Q: What does r²SCAN give for AgAuIn2Sn2 (P-4m2)?
A: The ΔH_mix relative to AgInSn (F-43m) and AuInSn (F-43m) is 2.303 meV atom⁻¹.